Q: What does r2SCAN meta-GGA give for an O atom (bonded to 2 Ga and 1 Zn; to 2 Ga and 2 Zn without the defect; 2.70 Å from the defect) at an O vacancy holding one H (charge +1; as H on metal; the missing O was bonded to 1 In and 2 Ga; nearest metals Ga at 1.9 Å, Ga at 2.1 Å, In at 2.3 Å, Zn at 2.8 Å and Zn at 3.1 Å) in amorphous form of InGaZnO4 (remark: such values missed their lab check; a learned potential made the glass; includes a lasting rearrangement of the glass)?
A: The quadrupole coupling C_Q of ¹⁷O is 4.40 MHz and the field-gradient asymmetry η is 0.65.